{"compound": "Cu4TeSeS2", "space_group": "I-4", "method": "r2SCAN", "daylight transmittance of a 10 nm film [%]": 84, "width of the hyperbolic region [eV]": 0.00, "average imaginary part of the interband relative permittivity (800–2500 nm)": 20}